We ran DFT (PBEsol) on SrPbHf₂O₆ (I-42m, #121) and found that its E_form is -3.1 eV/atom.

We ran DFT (PBE) on CdHfSi2O7 (C2) and found that its hole effective mass m_h* harmonically averaged over directions is 2.234 m0.